Computed values

We ran r²SCAN on In2SbGaAlAs5 (Cm) (+1.5% uniaxial strain along [001]) and found that its energy relative to the unstrained structure is 1.064 meV atom⁻¹ and its uniaxial stress (tension positive) is 0.870 GPa.
When SrMoF6 (P312) (+1.6% biaxial strain in the (11-20) plane) is calculated with HSE, the V/N is 17.5 Å3/atom.
We ran HSE on NbZr2 (P6/mmm) (remark: without LO-TO splitting) and found that its highest-frequency Γ mode without LO–TO splitting is 171 1/cm.
We ran r2SCAN+rVV10 on SnGe2Br6 (C2/m) (remark: doubtful) and found that its wavenumber of the lowest-lying optical phonon at the Brillouin zone centre (negative if imaginary) is -41.01 1/cm.
We ran HISS on W2Nb2CN3 (Amm2) (on the lattice of Ta2Nb2CN3) and found that its computed band-gap energy is 0.00 eV.
We ran PBEsol+D3(BJ) on ordered Na0.5Rb0.5BiTe2 (C2) and found that its V/N is 33.2 Å3/atom.
We ran HSE on SrRhZnAl2 (I4mm) and found that its bulk modulus B is 67 GPa.
When Cs2O8IBr (I-4m2) is calculated with GGA-PBEsol, the ω_max(Γ) of the simulation cell is 868.1 1/cm.
When La2PbTiO6 (R-3) is calculated with HSE, the computed minimum direct energy gap is 3.286 eV.
When Ni2AuAl (P4/mmm) is calculated with HSE (remark: without LO-TO splitting), the highest-frequency Γ mode without LO–TO splitting is 270 1/cm.
We ran r²SCAN on La2YScO6 (P1) and found that its V/N is 15.7 Å3/atom.
When SrHfNbVO8 (Cm) is calculated with HSE, the density is 4.586 g/cm³, the average nearest-neighbor distance is 1.839 Å, the a is 9.021 Å, the lattice constant b is 5.893 Å, the c-axis length is 7.328 Å and the lattice angle β of the conventional cell is 89.45 degrees.
We ran r²SCAN on LaYV2O8 (I-4) (-3% biaxial strain in the (100) plane) and found that its static relative permittivity is 16.6.
We ran r²SCAN on LuWO4 (P2/c) (at 10 GPa) and found that its a is 4.987 Å, its lattice constant b is 5.338 Å, its c-axis length is 5.084 Å, its density is 10.48 g/cm³, its average nearest-neighbor distance is 1.938 Å and its minimum first-shell distance around O is 1.834 Å.
When Ga4N2PSb (Cm) is calculated with HSE, the average DOS within approximately ±0.2 eV of the Fermi level is 0.103 states/eV per atom.
We ran Stillinger-Weber (force field) on Hg3S2Te (P3m1) and found that its Hill-averaged shear modulus GH is 17.56 GPa, its Young's modulus (Voigt–Reuss–Hill average) is 47.68 GPa, its elastic constant C11 is 77.14 GPa, its elastic constant C12 is 43.34 GPa, its elastic constant C13 is 43.02 GPa and its elastic constant C33 is 90.28 GPa.